rev-vdW-DF2 run on H adatoms on the Ni-terminated (100) surface of δ-Ni2Si (axes b < a < c), lateral cell area: 1.05 nm² finished: surface work function at 11.5 adsorbates/nm² = 5.33 eV, layer-averaged Bader charge of the adsorbates at a surface density of 11.5 nm⁻² = -0.33 e, surface work function at 13.4 adsorbates/nm² = 5.32 eV, layer-averaged Bader charge of the adsorbates at a surface density of 13.4 nm⁻² = -0.30 e
r2SCAN meta-GGA run on Si2N2O (Cmc21), O on N's site, charge +1, C1 symmetry, atom: the defect's O, with 3 Si as neighbours finished: highest single-atom vibrational wavenumber with all other atoms frozen = 655 cm⁻¹, Einstein wavenumber along the intermediate principal axis (all other atoms fixed) = 628 cm⁻¹, Einstein-oscillator wavenumber ν̃_E for one atom vibrating along its axis of smallest force constant in an otherwise rigid lattice = 382 cm⁻¹
ωB97M-V//ωB97X-D3(BJ) run on an intermediate of the gas-phase ligand exchange NbBr5 + AlI3 → NbBr4I + AlBrI2, singlet, with both the old and the new bonds (remark: not checked against measurements) finished: H − H(separated reactants) at 298 K = -86.1 kJ mol⁻¹
GGA-PBEsol run on rutile TiO2 with 1 Ga for Ti and 1 interstitial H in 16 formula units, lowest arrangement found, stress-free, space group P1, the ideal rutile cell's axes a ≤ b, single domain at 0 K and fixed strain (remark: the same calculation in r2SCAN+rVV10 missed its lab check; the rutile cell can't hold a distortion that may lower it; the cell is polar, so this may be a frozen ferroelectric's response; undoped rutile TiO2 comes out much too soft) finished: effective k value along c over ±1 MV/cm = 292, polarization change ΔP from 0 to 1 MV/cm along the stiffer of the ±c directions = 25.44 μC/cm2, capacitive energy density on charging to 1 MV/cm along +c or −c, whichever is dielectrically stiffer = 10.01 J/cm³, field-induced polarisation along c at 1 MV/cm, softer sense = 26.10 μC/cm2, capacitive energy density at a c-axis field of 1 MV/cm (dielectrically softer polarity) = 9.62 J/cm³